DFT results

According to HSE06 ΔSCF on r²SCAN geometries, an O atom (neighbours Ga at 1.83 Å (which has 4 O), Ga at 1.93 Å (5 O), Ga at 1.99 Å (5 O); 2.71 Å from the defect) at an O vacancy (charge +2; the missing O was bonded to 1 In and 2 Ga; nearest metals In at 2.0 Å, Ga at 2.7 Å, Ga at 3.0 Å, Ga at 3.2 Å and Ga at 3.7 Å) in amorphous InGaZnO4 of low density (4.75 g/cm³) (remark: not checked against measurements; a learned potential made the glass; includes a lasting rearrangement of the glass; without the cell's charged background, about 0.2 eV higher per unit of positive charge) has an O 1s core-level shift (CLS) from the mean O binding energy in the pristine film of 0.24 eV.
At the r²SCAN + T-matrix and Boltzmann transport level, a N interstitial defect (N_{i}) in zinc-blende boron arsenide (charge state +1, free-carrier scattering neglected, defect concentration 1 × 10²⁰ cm⁻³) (remark: this method missed its lab check on dopants that give free carriers; rough, as an atom is too loosely held to be harmonic) shows a lattice thermal conductivity (LTC) at T = 200 K of 182 W/(m·K), a lattice thermal conductivity (LTC) at T = 400 K of 118 W/(m·K) and a lattice thermal conductivity (LTC) at T = 600 K of 94.3 W/(m·K).